{"compound": "monoclinic ZrO2", "space_group": "P21/c", "system": "La on Zr's site next to interstitial H, charge -2, C1 symmetry", "method": "PBEsol at r2SCAN's lattice", "mean bond length d_H–Zr from the defect H to its 2 nearest Zr atoms (72-atom host supercell, 1×1×1 k-mesh) [Å]": 2.101}